Crystal; Functional; Remark; Result
the gas-phase reaction WCl5(AsH3) → WCl5 + AsH3; ωB97M-V//PBE0-D3(BJ); "this method missed its lab check; spin-orbit coupling is treated only roughly"; "Gibbs energy of reaction at 298 K and 1 bar 3 kJ/mol; Gibbs energy of reaction at 500 K and 1 bar -27 kJ/mol"
gas-phase reaction Hf(OMe)3(OiPr) → Hf(OH)(OMe)3 + propene; ωB97M-V//PBE0-D3(BJ); not checked against measurements; Gibbs energy of reaction at 298 K and 1 bar 10 kJ/mol
gas-phase reaction NbCl5(AsH3) → NbCl5 + AsH3; ωB97M-V//PBE0-D3(BJ); not checked against measurements; "Gibbs energy of reaction at 298 K and 1 bar -1 kJ/mol; Gibbs energy of reaction at 500 K and 1 bar -31 kJ/mol; Gibbs energy of reaction at 700 K and 1 bar -60 kJ/mol"
gas-phase reaction GaMe2(NiPr2) → GaMe2(NHiPr) + propene; ωB97M-V//PBE0-D3(BJ); not checked against measurements; Gibbs energy of reaction at 298 K and 1 bar 2 kJ/mol